{"compound": "low-cristobalite SiO2(101) with 4.9 single silanol groups per square nanometre", "system": "reaction O-Ru(C5H5)* + O3 → O-Ru(C5H5O3)* (oxidant's insertion; following O-H* + RuCp2 → O-Ru(C5H5)* + CpH; the grafted Ru is bonded to one O and one OH of the surface), slab model with a 1.63 nm² lateral cell", "method": "transition-state theory on RPBE//r2SCAN+rVV10", "remark": "not checked against measurements; a barrierless path may exist; a spin crossing wasn't calculated; its electronic state is in doubt; one determinant describes ozone poorly; the surface has already gained unpaired spins", "log10 k (s⁻¹) for barrier crossing from the adsorbed state, 100 °C": 1.9, "log10 k (s⁻¹) for barrier crossing from the adsorbed state, 200 °C": 4.3, "log10 k (s⁻¹) for barrier crossing from the adsorbed state, 300 °C": 5.8, "log10 k (s⁻¹) for barrier crossing from the adsorbed state, 400 °C": 6.9}